Computed values

| crystal | space group | theory | result |
|---|---|---|---|
| Fe3Ir5 | Cmmm | PBEsol+DMFT at 600 K with a fixed double counting, paramagnetic | DMFT spectral gap in the paramagnetic state 0.0 eV; largest single-axis instantaneous local moment from dynamical mean-field theory 2.49 μB; DMFT persistent local moment 2.01 μB |
| AsPdS | P213 | PBEsol+DMFT at 600 K with a fixed double counting, paramagnetic | DMFT spectral gap in the paramagnetic state 0.0 eV; m*/m_DFT from DMFT 1.06; DMFT electronic specific heat coefficient per formula unit 3.6 mJ/(mol K²); largest single-axis instantaneous local moment from dynamical mean-field theory 0.88 μB; largest dynamically screened local magnetic moment along a single axis in the paramagnetic phase (DMFT) 0.10 μB |